| Compound | System | Method | Remark | Result |
|---|---|---|---|---|
| bare wurtzite ZnO(10-10) | ligand transfer O* + MoF6 → O-MoF5* + F*, which hands F to a top Zn atom (originally bonded to 3 O), 1.34 nm² cell | r²SCAN+rVV10 | the saddle may be that of another motion | zero-point correction to the activation barrier (from the adsorbed state) -0.02 eV; zero-point correction to the transition-state energy (relative to the separated reactants) 0.00 eV |
| single interstitial Mo atom in a-TiO$_2$ | for q = +5, averaged over cells with only the lowest-energy site of each counted | r2SCAN | this method missed its lab check; a learned potential made the glass | distance from Mo to its nearest atom 1.80 Å |
| reaction 23 Mo(s) + Mo(N(CH3)2)4(g) → 8 Mo2C(s) + 4 Mo2N(s) + 12 H2(g) | - | rev-vdW-DF2 | this method missed its lab check, putting depositions too far uphill | electronic reaction energy -6.61 eV; reaction free energy with each gas at 1 bar (200 °C) -15.47 eV; reaction free energy with each gas at 1 bar (300 °C) -16.73 eV; reaction free energy with each gas at 1 bar (400 °C) -18.03 eV |
| the gas-phase dissociative ionization e⁻ + InF3(CO) → InF3⁺ + CO + 2 e⁻ | - | CCSD(T)//ωB97X-D3(BJ) | not checked against measurements | thermochemical threshold energy at 0 K 13.73 eV |